Simulation summary

formula  symmetry  case  method  result
tetragonal ScSi  No. 141  spin-orbit: if heavy  r2SCAN meta-GGA  phonon-limited resistivity at 300 K along the best direction in r2SCAN, with any correction for spin-orbit coupling 33.72 μΩ cm; ratio of the highest to the lowest resistivity by direction in r2SCAN, with any correction for spin-orbit coupling 1.47; phonon-limited resistivity at 77 K by Ziman's formula in r2SCAN, with any correction for spin-orbit coupling 3.05 μΩ cm; rise of the phonon-limited resistivity with temperature at 300 K in r2SCAN, with any correction for spin-orbit coupling 0.409 % per K; Drude lifetime of the electrons at 300 K in r2SCAN, with any correction for spin-orbit coupling 15.1 fs; plasma energy in r2SCAN 2.93 eV
trigonal Zr2CCl2  No. 164  spin-orbit: if heavy  r2SCAN meta-GGA  phonon-limited resistivity at 300 K along the best direction in r2SCAN, with any correction for spin-orbit coupling 41.82 μΩ cm; ratio of the highest to the lowest resistivity by direction in r2SCAN, with any correction for spin-orbit coupling 323.80; phonon-limited resistivity at 77 K by Ziman's formula in r2SCAN, with any correction for spin-orbit coupling 6.45 μΩ cm; rise of the phonon-limited resistivity with temperature at 300 K in r2SCAN, with any correction for spin-orbit coupling 0.410 % per K; Drude lifetime of the electrons at 300 K in r2SCAN, with any correction for spin-orbit coupling 10.9 fs; plasma energy in r2SCAN 2.67 eV
Cu3Zn  Pm-3m  spin-orbit: if heavy  r2SCAN meta-GGA  phonon-limited resistivity at 300 K along the best direction in r2SCAN, with any correction for spin-orbit coupling 3.02 μΩ cm; ratio of the highest to the lowest resistivity by direction in r2SCAN, with any correction for spin-orbit coupling 1.00; phonon-limited resistivity at 77 K by Ziman's formula in r2SCAN, with any correction for spin-orbit coupling 0.48 μΩ cm; rise of the phonon-limited resistivity with temperature at 300 K in r2SCAN, with any correction for spin-orbit coupling 0.359 % per K; Drude lifetime of the electrons at 300 K in r2SCAN, with any correction for spin-orbit coupling 20.0 fs; plasma energy in r2SCAN, with any correction for spin-orbit coupling 9.00 eV
Zr2CS MAX phase  -  -  r2SCAN meta-GGA  phonon-limited resistivity at 300 K along the best direction in r2SCAN, with any correction for spin-orbit coupling 13.40 μΩ cm
rhombohedral Sc2AsSe  No. 166  spin-orbit: if heavy  r2SCAN meta-GGA  phonon-limited resistivity at 300 K along the best direction in r2SCAN, with any correction for spin-orbit coupling 17.67 μΩ cm; ratio of the highest to the lowest resistivity by direction in r2SCAN, with any correction for spin-orbit coupling 1.25; phonon-limited resistivity at 77 K by Ziman's formula 2.25 μΩ cm; rise of the phonon-limited resistivity with temperature at 300 K in r2SCAN, with any correction for spin-orbit coupling 0.377 % per K; Drude lifetime of the electrons at 300 K in r2SCAN, with any correction for spin-orbit coupling 12.4 fs; plasma energy in r2SCAN, with any correction for spin-orbit coupling 4.56 eV
cubic LiMg2Ga  No. 225  spin-orbit: if heavy  r2SCAN meta-GGA  phonon-limited resistivity at 300 K along the best direction in r2SCAN, with any correction for spin-orbit coupling 26.31 μΩ cm; ratio of the highest to the lowest resistivity by direction in r2SCAN, with any correction for spin-orbit coupling 1.00; phonon-limited resistivity at 77 K by Ziman's formula in r2SCAN, with any correction for spin-orbit coupling 4.30 μΩ cm; rise of the phonon-limited resistivity with temperature at 300 K in r2SCAN, with any correction for spin-orbit coupling 0.364 % per K; Drude lifetime of the electrons at 300 K in r2SCAN, with any correction for spin-orbit coupling 13.0 fs; plasma energy in r2SCAN, with any correction for spin-orbit coupling 3.78 eV
tetragonal YB2C2  No. 140  spin-orbit: if heavy  r2SCAN meta-GGA  phonon-limited resistivity at 300 K along the best direction in r2SCAN, with any correction for spin-orbit coupling 13.93 μΩ cm; ratio of the highest to the lowest resistivity by direction in r2SCAN, with any correction for spin-orbit coupling 1.22; phonon-limited resistivity at 77 K by Ziman's formula in r2SCAN, with any correction for spin-orbit coupling 1.07 μΩ cm; rise of the phonon-limited resistivity with temperature at 300 K in r2SCAN, with any correction for spin-orbit coupling 0.468 % per K; Drude lifetime of the electrons at 300 K in r2SCAN, with any correction for spin-orbit coupling 10.6 fs; plasma energy in r2SCAN, with any correction for spin-orbit coupling 5.59 eV
Al2PS  P4/mmm  spin-orbit: if heavy  r2SCAN meta-GGA  phonon-limited resistivity at 300 K along the best direction in r2SCAN, with any correction for spin-orbit coupling 8.18 μΩ cm; ratio of the highest to the lowest resistivity by direction in r2SCAN, with any correction for spin-orbit coupling 1.15; phonon-limited resistivity at 77 K by Ziman's formula in r2SCAN, with any correction for spin-orbit coupling 0.80 μΩ cm; rise of the phonon-limited resistivity with temperature at 300 K in r2SCAN, with any correction for spin-orbit coupling 0.398 % per K; Drude lifetime of the electrons at 300 K in r2SCAN, with any correction for spin-orbit coupling 13.0 fs; plasma energy in r2SCAN, with any correction for spin-orbit coupling 6.48 eV
orthorhombic V2C  -  spin-orbit: if heavy  r2SCAN meta-GGA  phonon-limited resistivity at 300 K along the best direction in r2SCAN, with any correction for spin-orbit coupling 40.88 μΩ cm; ratio of the highest to the lowest resistivity by direction in r2SCAN, with any correction for spin-orbit coupling 1.81; phonon-limited resistivity at 77 K by Ziman's formula 4.29 μΩ cm; rise of the phonon-limited resistivity with temperature at 300 K in r2SCAN, with any correction for spin-orbit coupling 0.426 % per K; Drude lifetime of the electrons at 300 K in r2SCAN, with any correction for spin-orbit coupling 15.4 fs; plasma energy in r2SCAN, with any correction for spin-orbit coupling 2.52 eV
orthorhombic Zr2BN  No. 63  -  r2SCAN meta-GGA  phonon-limited resistivity at 300 K along the best direction in r2SCAN, with any correction for spin-orbit coupling 25.67 μΩ cm
tetragonal ScMgNiGa2Al10  No. 99  spin-orbit: if heavy  r2SCAN meta-GGA  phonon-limited resistivity at 300 K along the best direction in r2SCAN, with any correction for spin-orbit coupling 7.15 μΩ cm; ratio of the highest to the lowest resistivity by direction in r2SCAN, with any correction for spin-orbit coupling 4.47; phonon-limited resistivity at 77 K by Ziman's formula in r2SCAN, with any correction for spin-orbit coupling 1.12 μΩ cm; rise of the phonon-limited resistivity with temperature at 300 K in r2SCAN, with any correction for spin-orbit coupling 0.386 % per K; Drude lifetime of the electrons at 300 K in r2SCAN, with any correction for spin-orbit coupling 14.2 fs; plasma energy in r2SCAN, with any correction for spin-orbit coupling 5.97 eV
rhombohedral Sc2Ga5O10  No. 166  spin-orbit: if heavy  r2SCAN meta-GGA  phonon-limited resistivity at 300 K along the best direction in r2SCAN, with any correction for spin-orbit coupling 36.80 μΩ cm; ratio of the highest to the lowest resistivity by direction in r2SCAN, with any correction for spin-orbit coupling 265.52; phonon-limited resistivity at 77 K by Ziman's formula in r2SCAN, with any correction for spin-orbit coupling 5.10 μΩ cm; rise of the phonon-limited resistivity with temperature at 300 K in r2SCAN, with any correction for spin-orbit coupling 0.458 % per K; Drude lifetime of the electrons at 300 K in r2SCAN, with any correction for spin-orbit coupling 14.1 fs; plasma energy in r2SCAN, with any correction for spin-orbit coupling 2.51 eV